DFT results

HSE06 (partly with r2SCAN force constants) + T-matrix and Boltzmann transport run on beta-Ga2O3 (space group C2/m), Sr on Ga's site, octahedral Ga site, charge -1, no free-carrier scattering, 1e20 defects/cm³ (remark: the same calculation in r2SCAN missed its lab check on dopants that give free carriers; the defect's scattering is probably a little low; the longest shear waves are probably too slow) finished: mean phonon-defect scattering rate from the force-constant change alone (1 THz) = 0.53 ns⁻¹
r2SCAN + T-matrix and Boltzmann transport run on wurtzite ZnO (space group P63mc), Cr on Zn's site, charge +2, 2 unpaired electrons, no free-carrier scattering, 1e20 defects/cm³ (remark: this method missed its lab check on dopants that give free carriers; the defect's scattering is probably a little low; leaves out scattering by the defect's spin or reorientation; the longest shear waves are probably too slow) finished: mean phonon-defect scattering rate from the force-constant change alone (0.5 THz) = 0.024 ns⁻¹, mean phonon-defect scattering rate from the force-constant change alone (1 THz) = 0.29 ns⁻¹
r2SCAN + T-matrix and Boltzmann transport run on Ga1 In1 O4 Zn1 (space group R3m, no. 160), point defect P_{Ga}, modeled as ordered, q = +2 defects at 1E20/cm³, no phonon scattering by electrons or holes (remark: this method missed its lab check on dopants that give free carriers; the defect's scattering is probably a little low; the real, disordered material conducts heat much less well) finished: mean phonon-defect scattering rate from the force-constant change alone (0.5 THz) = 0.014 ns⁻¹
r2SCAN + T-matrix and Boltzmann transport run on 4H-SiC, point defect K_{Si}, 4H, site Si_k, q = +1, 2S = 2, n_def = 1 × 10²⁰ cm⁻³, no phonon-carrier scattering (remark: this method missed its lab check on dopants that give free carriers; the defect's scattering is probably a little low; leaves out scattering by the defect's spin or reorientation) finished: mean phonon-defect scattering rate from the force-constant change alone (2 THz) = 1.0 ns⁻¹, mean phonon-defect scattering rate from the force-constant change alone (3 THz) = 7.2 ns⁻¹, mean phonon-defect scattering rate from the force-constant change alone (4 THz) = 50 ns⁻¹, mean phonon-defect scattering rate from the force-constant change alone (6 THz) = 250 ns⁻¹, mean phonon-defect scattering rate from the force-constant change alone (8 THz) = 120 ns⁻¹, mean phonon-defect scattering rate from the force-constant change alone (12 THz) = 100 ns⁻¹